Simulation summary

According to DFT (r2SCAN), ordered MgSn0.5Si0.5N2 (I-42m, no. 121) has a band gap pressure coefficient of 39.2 meV/GPa, a calculated band-gap deformation potential dE_g/d ln V of -6.43 eV, a calculated slope of the minimum direct gap vs. ln(V/V0) of -6.85 eV and a K of 164 GPa.

At the DFT (r2SCAN) level, bertrandite Be4Si2O9H2 shows a band gap pressure coefficient of 101 meV/GPa, a calculated band-gap deformation potential dE_g/d ln V of -7.41 eV, a calculated slope of the minimum direct gap vs. ln(V/V0) of -8.39 eV and a K of 73.1 GPa. Experimentally, it has a bulk modulus of 70 GPa (bertrandite, single crystal, isothermal, static compression).